PBE gives the orthorhombic MoRuAl₄ (100) surface [Cmmm, orthorhombic] (d_slab = 6.8 Å) a γ_surf of 1.54 J/m².
PBEsol gives the (001) surface of θ-Al2O3 [C2/m] (21.7 Å film) (remark: doubtful: it includes the strain energy of another functional's geometry) a γ_surf of 2.09 J/m². Experiment gives Al2O3 (phase not stated) a mean surface energy of 0.905 J/m² (face).
LDA gives the orthorhombic Ta₂CuAl (110) surface [Pmmm, orthorhombic] (d_slab = 9.3 Å) (remark: doubtful: it includes the strain energy of another functional's geometry) a γ_surf of 2.38 J/m².
PET-OMat-S (machine-learned potential) gives the (010) surface of GdScSi2 [Amm2] (12.5 Å film) a γ_surf of 1.36 J/m².
PBEsol gives the rhombohedral ordered In₀.₅Al₀.₅Sb (112̄0) surface [R3m, rhombohedral] (d_slab = 9.0 Å) a γ_surf of 0.50 J/m².
PET-OMat-S (machine-learned potential) gives the (110) surface of CoCuAs4 [P-1] (8.7 Å film) a γ_surf of 0.37 J/m².
r2SCAN gives the trigonal CoPd (101̄0) surface [P3̄m1, trigonal] (d_slab = 9.1 Å) (remark: doubtful: it includes the strain energy of another functional's geometry) a γ_surf of 1.58 J/m².
MACE-MPA-0 (machine-learned potential) predicts that the (11-20) surface of InAl2P2As [P3m1] (6.0 Å film) has a γ_surf of 0.65 J/m².
PET-OMat-S (machine-learned potential) predicts that the monoclinic Pb₂O₃ (010) surface [P2₁/c, monoclinic] (d_slab = 8.6 Å) has a γ_surf of 0.52 J/m².
r2SCAN predicts that the (100) surface of Sc3InN4 [I4/mmm] (9.0 Å film) has a γ_surf of 1.21 J/m².
PBEsol predicts that the (001) surface of C54 TiSi2 [Fddd] (10.6 Å film) has a γ_surf of 2.15 J/m².
PBEsol gives the rhombohedral In₃GaAlAs₅ (112̄0) surface [R3m, rhombohedral] (d_slab = 4.2 Å) a γ_surf of 0.48 J/m².